Simulation summary

At the HSE06 level, C_i in moissanite-6H (SiC) shows a trap level Et − Ev (+2/+1) of 1.10 eV and a trap depth Ec − Et (+2/+1) of 1.82 eV. According to HSE06, the N_O–Mg_Ti pair in anatase TiO2 (I41/amd) has a trap level Et − Ev (+2/0) of 2.34 eV, a trap depth Ec − Et (+2/0) of 1.31 eV, a trap level Et − Ev (0/-3) of 2.44 eV and a trap depth Ec − Et (0/-3) of 1.21 eV. According to r2SCAN, Al on Si's site next to interstitial Ni in diamond cubic Si (Fd-3m) has a trap level Et − Ev (0/-1) of 0.39 eV. At the HSE06 level, Nb on Mo's site in Cu2MoO4 (Fddd) (remark: further charges may be stable) shows a trap level Et − Ev (0/-1) of 0.51 eV and a trap depth Ec − Et (0/-1) of 2.02 eV. At the r2SCAN+rVV10 with HSE06 band edges level, S_Ge in δ-GeS2 shows a trap level Et − Ev (-1/-2) of 2.40 eV and a trap depth Ec − Et (-1/-2) of 0.96 eV. According to HSE06, Nb_W in triclinic Li2W2O7 (P-1) (on the 2i (0.19, 0.95, 0.84) site) has a trap level Et − Ev (+2/+1) of 0.81 eV, a trap depth Ec − Et (+2/+1) of 4.30 eV, a trap level Et − Ev (+1/-1) of 1.44 eV and a trap depth Ec − Et (+1/-1) of 3.67 eV. According to r2SCAN with HSE06 band edges, S vacancy in Sc2SeS2 (Immm) (remark: further charges may be stable) has a trap level Et − Ev (+2/+1) of 1.55 eV, a trap depth Ec − Et (+2/+1) of 0.57 eV, a trap level Et − Ev (+1/0) of 1.92 eV and a trap depth Ec − Et (+1/0) of 0.21 eV. At the HSE06 level, C on B's site next to Si on B's site in BN (F-43m) shows a trap level Et − Ev (+2/0) of 3.76 eV and a trap depth Ec − Et (+2/0) of 2.03 eV. According to r2SCAN with HSE06 band edges, Sc_Cu in trigonal Cu2ScGaO4 (P-3m1) (remark: further charges may be stable) has a trap level Et − Ev (+2/+1) of 1.88 eV and a trap depth Ec − Et (+2/+1) of 0.65 eV. At the DD-RSH-CAM level, Cu_Y in cubic Y3Cu3Sb4 (I-43d) (remark: further charges may be stable) shows a trap level Et − Ev (0/-1) of 0.01 eV, a trap depth Ec − Et (0/-1) of 0.41 eV, a trap level Et − Ev (-1/-2) of 0.05 eV and a trap depth Ec − Et (-1/-2) of 0.37 eV. According to r2SCAN+rVV10 with HSE06 band edges, Li_Cd in rhombohedral CdInPS (R3m) (remark: further charges may be stable) has a trap level Et − Ev (0/-1) of 0.28 eV and a trap depth Ec − Et (0/-1) of 1.30 eV. According to HSE06, N_Se in tetragonal AgZn2GaSe4 (I-42m) (remark: further charges may be stable) has a trap level Et − Ev (0/-1) of 0.10 eV and a trap depth Ec − Et (0/-1) of 1.74 eV. At the HSE06 level, C on O's site in Ag4SiO4 (P42/n) shows a trap level Et − Ev (+2/+1) of 0.26 eV, a trap depth Ec − Et (+2/+1) of 1.59 eV, a trap level Et − Ev (+1/0) of 0.54 eV, a trap depth Ec − Et (+1/0) of 1.31 eV, a trap level Et − Ev (0/-1) of 1.31 eV and a trap depth Ec − Et (0/-1) of 0.54 eV. According to r2SCAN with HSE06 band edges, Zr_i in tetragonal Zr3SiO8 (I-42m) (remark: further charges may be stable) has a trap level Et − Ev (+1/0) of 4.83 eV and a trap depth Ec − Et (+1/0) of 0.82 eV. According to r2SCAN with HSE06 band edges, O_i in β-Sb2O3 (remark: further charges may be stable) has a trap level Et − Ev (0/-2) of 1.58 eV and a trap depth Ec − Et (0/-2) of 1.61 eV. At the r2SCAN with HSE06 band edges level, interstitial H in Sr2YAg5S6 (C2/m) shows a trap level Et − Ev (+1/-1) of 1.52 eV and a trap depth Ec − Et (+1/-1) of 0.77 eV. According to HSE06, vanadium replacing germanium in cristobalite-like GeSe2 (I-42d) has a trap level Et − Ev (+1/0) of 0.11 eV, a trap depth Ec − Et (+1/0) of 2.35 eV, a trap level Et − Ev (0/-1) of 1.07 eV and a trap depth Ec − Et (0/-1) of 1.39 eV. At the DD-RSH-CAM level, La on Zn's site in wurtzite ZnO (P63mc) (remark: further charges may be stable) shows a trap level Et − Ev (+1/0) of 3.89 eV and a trap depth Ec − Et (+1/0) of 0.03 eV. According to r2SCAN, the v_O–N_O pair in cubic Y2O3 has a trap level Et − Ev (+4/+2) of 0.60 eV, a trap level Et − Ev (+2/+1) of 0.95 eV, a trap level Et − Ev (+1/0) of 2.76 eV, a trap level Et − Ev (0/-1) of 3.84 eV and a trap level Et − Ev (-1/-2) of 4.77 eV. At the HSE06 level, N_S in kesterite Ag2ZnSnS4 shows a trap level Et − Ev (0/-1) of 0.56 eV and a trap depth Ec − Et (0/-1) of 1.07 eV. At the r2SCAN+rVV10 with HSE06 band edges level, Se on Cl's site in C21H14BrClN2 (P-1) shows a trap level Et − Ev (+1/0) of 0.06 eV, a trap depth Ec − Et (+1/0) of 3.96 eV, a trap level Et − Ev (0/-1) of 2.27 eV and a trap depth Ec − Et (0/-1) of 1.75 eV. According to HSE06, the Si_Zr–Nb_Zr pair in m-ZrO2 (remark: some electrons of Nb_Zr–Si_Zr(-2) may be the host's own) has a trap level Et − Ev (-1/-2) of 4.78 eV, a trap depth Ec − Et (-1/-2) of 0.43 eV, a trap level Et − Ev (-2/-3) of 5.01 eV and a trap depth Ec − Et (-2/-3) of 0.19 eV. At the HSE06 level, Be_i in tetragonal BeCN2 (I-4m2) shows a trap level Et − Ev (+2/0) of 1.55 eV and a trap depth Ec − Et (+2/0) of 3.46 eV. According to r2SCAN with HSE06 band edges, interstitial Ta in Ca2Ta2O7 (C2/m) has a trap level Et − Ev (+2/+1) of 3.96 eV, a trap depth Ec − Et (+2/+1) of 2.29 eV, a trap level Et − Ev (+1/0) of 4.25 eV and a trap depth Ec − Et (+1/0) of 2.00 eV. At the HSE06 level, F_S in monoclinic Cu2ZnIn2S5 (Cm) (Wyckoff position 2a (0.5, 0, 0.77)) shows a trap level Et − Ev (+1/0) of 1.14 eV and a trap depth Ec − Et (+1/0) of 0.02 eV. According to HSE06, Cl on O's site in AlVO4 (C2/m) (site 4i at 0.14 0 0.01) (remark: further charges may be stable) has a trap level Et − Ev (+1/0) of 2.30 eV and a trap depth Ec − Et (+1/0) of 1.57 eV. According to r2SCAN with HSE06 band edges, Be on Ge's site in BeCdGe2P4 (I-4) (site 2b at 0 0 0.5) (remark: further charges may be stable) has a trap level Et − Ev (-1/-2) of 0.43 eV and a trap depth Ec − Et (-1/-2) of 1.28 eV. At the HSE06 level, F on O's site in aragonite CaCO3 (Pnma) (site 4c at 0.1 0.25 0.58) (remark: further charges may be stable) shows a trap level Et − Ev (+1/-1) of 3.32 eV and a trap depth Ec − Et (+1/-1) of 2.90 eV. According to HSE06, Ga_In in rhombohedral InGaO3 (R-3) has a trap level Et − Ev (+2/+1) of 0.01 eV, a trap depth Ec − Et (+2/+1) of 3.41 eV, a trap level Et − Ev (+1/0) of 0.52 eV and a trap depth Ec − Et (+1/0) of 2.90 eV. At the HSE06 level, the v_Si–Hf_Si pair in α-quartz SiO2 (remark: the host may rearrange around Hf_Si–v_Si(-1); Hf_Si–v_Si(-4) can rearrange into a lower defect; Hf_Si–v_Si(-4) has rearranged away from the named sites; Hf_Si–v_Si(-4) may not be converged; Hf_Si–v_Si can rearrange into a lower defect) shows a trap level Et − Ev (-1/-4) of 5.90 eV and a trap depth Ec − Et (-1/-4) of 1.88 eV. According to HSE06, N on O's site in SrGa2O4 (P21/c) (site 4e at 0.45 0.14 0.47) has a trap level Et − Ev (0/-1) of 3.03 eV and a trap depth Ec − Et (0/-1) of 1.54 eV. At the r2SCAN with HSE06 band edges level, H_i in monoclinic Nb2P4O15 (P21) shows a trap level Et − Ev (+1/0) of 4.35 eV and a trap depth Ec − Et (+1/0) of 0.99 eV.